Calculated properties

Calculations on the band of the symmetric Si-H stretch of SiH2 bonded to two Si (one mode per cell) at the reacting site after the step Si2H6(g) → Si2H5* + H* (at two neighbouring top atoms (bare Si and bare Si)) on Si(111) slab with H atoms on the remaining surface sites (1.2 nm² supercell) with r²SCAN+rVV10 (remark: not checked against measurements; the product may have lower forms) yield an out-of-plane IR intensity per cell of 1.6 km/mol.
With rev-vdW-DF2, we obtain for the band of the scissor of NH2 bonded to Si (2 modes per cell) at the reacting site after the step N-H* + Si(nPr)(OMe)3 → N-Si(nPr)(OMe)2* + MeOH on β-Si3N4(0001) with 6.0 NH2 and 6.0 NH per nm² (1.5 nm² cell) (remark: not checked against measurements; the product may have lower forms) an out-of-plane IR intensity per cell of 24 km/mol.
With DFT-PBEsol, we obtain for the band of the rock of CH3 bonded to Si (4 modes per cell) at the reacting site after the step O-H* + SiMe2(NMe2)2 → O-SiMe2(NMe2)* + HNMe2 on hydroxylated (0001) surface of α-Al2O3 at a bridging OH coverage of 15.3 nm⁻² (1.4 nm² supercell) (remark: not checked against measurements; the product may have lower forms; rough, from few k-points) an in-plane IR intensity per cell (x + y) of 930 km/mol.
With DFT-PBEsol, we obtain for the band of the twist of CH2 bonded to two C (mixed with the bend of CH bonded to two C and Ir; wag of CH2 bonded to two C; 5 modes per cell) at the reacting site after the step O-H* + Ir(EtCp)(cod) → O-Ir(cod)* + EtCpH (cod = 1,5-cyclooctadiene) on α-cristobalite SiO2(101) with 4.9 single silanols per nm² (1.6 nm² cell) (remark: not checked against measurements; another conformer than in r2SCAN+rVV10; the product may have lower forms) an out-of-plane IR intensity per cell of 9.1 km/mol.
With DFT-PBEsol, we obtain for the band of the rock of CH3 bonded to Si (the higher in wavenumber of 2 such; one mode per cell) at the reacting site after the step SiMe3* → SiMe2* + Me* (earlier: SiMe3(NMe2) dissociates at its bond to NMe2) on Al(111) with no preadsorbed species (1.1 nm² supercell) (remark: not checked against measurements; the product may have lower forms) an out-of-plane IR intensity per cell of 12 km/mol.
Calculations on the band of the antisymmetric C-H stretch of CH3 bonded to Al (2 modes per cell) at the reacting site after the step AlMe2(OiPr) → AlMe(OiPr)* + Me* on Mo(110) with no preadsorbed species (1.1 nm² supercell) with r²SCAN+rVV10 (remark: not checked against measurements; the product may have lower forms) yield an out-of-plane IR intensity per cell of 5.0 km/mol.
Calculations on the band of the bend of OH bonded to Ti (mixed with the Ti-O stretch of OH bonded to Ti; the 4th highest in wavenumber of 4 such; one mode per cell) on anatase TiO2(001) covered with terminal (on-top) OH at 4.7 per nm² (1.3 nm² supercell) with rev-vdW-DF2 (remark: not checked against measurements; the real surface's full reconstruction is left out; less sure, as it couples to atoms that were held) yield an out-of-plane IR intensity per cell of 0.6 km/mol.
With DFT-PBEsol, we obtain for the band of the bend of GeH bonded to three Ge (2 modes per cell) at the reacting site after the step GeH4(g) → GeH3* + H* (at the two atoms of one dimer (bare Ge and bare Ge)) on clean (2 × 1) Ge(001) surface (2.6 nm² supercell) (remark: not checked against measurements; the product may have lower forms) an out-of-plane IR intensity per cell of 0.3 km/mol.
With rev-vdW-DF2, we obtain for the band of the symmetric Ru-N stretch of NH2 bonded to two Ru (one mode per cell) at the reacting site after the step NH3 → NH2* + H* (NH3 dissociates at a bond to H) on Ru(0001) with no preadsorbed species (1.0 nm² supercell) (remark: not checked against measurements; the product may have lower forms) an out-of-plane IR intensity per cell of 0.4 km/mol.
Calculations on the band of the Mo-Cl stretch of Cl bonded to Mo (one mode per cell) at the reacting site after the step O-H* + MoO2Cl2 → O-MoO2Cl* + HCl on hydroxylated (001) surface of monoclinic HfO2 with 7.6 bridging OH groups per nm² (1.1 nm² supercell) with rev-vdW-DF2 (remark: not checked against measurements; the product may have lower forms; less sure, as it couples to atoms that were held) yield an out-of-plane IR intensity per cell of 1.1 km/mol.
Calculations on the band of the up-and-down vibration of H bonded to three Rh (one mode per cell) at the reacting site before the step C5H5* + H* → CpH (earlier: CpH dissociates at a bond to H) on bare Rh(111) (1.0 nm² cell) with r²SCAN+rVV10 (remark: not checked against measurements) yield an out-of-plane IR intensity per cell of 0.4 km/mol.
Calculations on the band of the O-H stretch of hydrogen-bonded OH bonded to Ga and In (the lower in wavenumber of 2 such; one mode per cell) at the reacting site before the step O-H* + O-SiH2(NEt2)* → (O)2SiH2* + HNEt2 (earlier: SiH2(NEt2)2 binds at O-H and loses NEt2 as HNEt2) on a-InGaZnO4 surface at a coverage of 6.9 OH/nm² (1.2 nm² supercell) with r²SCAN+rVV10 (remark: not checked against measurements; one small patch, and a learned potential made the glass) yield an out-of-plane IR intensity per cell of 230 km/mol.
With DFT-PBEsol, we obtain for the band of the umbrella of CH3 bonded to N (mixed with the antisymmetric deformation of CH3 bonded to Si; 2 modes per cell) at the reacting site after the step SiMe3(NMe2) → SiMe3* + NMe2* on uncovered GaAs(110) (1.4 nm² supercell) (remark: not checked against measurements; the product may have lower forms; rough, from few k-points) an in-plane IR intensity per cell (x + y) of 9.9 km/mol.